Calculated properties

formula, case, theory, remark, binding energy (positive if bound) relative to interstitial H 9.1 Å into the In0.5Ga0.5As (Fermi level at the CBM of In0.5Ga0.5As) [eV]
"an As dangling bond (backed by one Al, one Ga and one In) with added H near the interface of Al2O3 on As-terminated In0.5Ga0.5As(001)", "0.8 Å into the In0.5Ga0.5As from interface 2, the lower As-terminated (001) face of In0.5Ga0.5As against Al2O3", r²SCAN, one site in one model; a lower structure may be missing; not checked against measurements, 1.24